Calculations on PbHgSSe (#123) with DFT-PBEsol yield an E_form of -0.3 eV atom⁻¹. Calculations on Zn2GaAl3O8 (Cm) with DFT-PBE yield an E_form of -2.3 eV atom⁻¹. Calculations on SnSi4Ge5 (Imm2) with vdW-DF-cx (remark: doubtful: it includes the strain energy of another functional's geometry) yield an E_form of 0.0 eV atom⁻¹. With LAK, we obtain for CuAuSn8 (C222) (remark: doubtful: it includes the strain energy of another functional's geometry) an E_form of 0.3 eV atom⁻¹. With DFT (LDA), we obtain for Ge2ZnO3 (#99) an E_form of -1.4 eV atom⁻¹. Calculations on AuInPtSn (F-43m) with DFT-PBE yield an E_form of -0.1 eV atom⁻¹. With PBE+D4, we obtain for CaLiO2 (#123) an E_form of -2.0 eV atom⁻¹. Calculations on hafnium germanate (HfGeO4) (#65) with DFT (LDA) yield an E_form of -2.9 eV atom⁻¹. Calculations on YIn3N4 (Cmmm) with DFT (LDA) (remark: doubtful: it includes the strain energy of another functional's geometry) yield an E_form of -0.5 eV atom⁻¹. Calculations on EuLaCo2Ge4 (#71) with PBE+U yield an E_form of -0.5 eV atom⁻¹. With DFT (LDA), we obtain for LaInAs (#109) (remark: doubtful: it includes the strain energy of another functional's geometry) an E_form of -0.7 eV atom⁻¹. Calculations on Hf5ZrN6 (#10) with DFT-PBEsol yield an E_form of -2.0 eV atom⁻¹.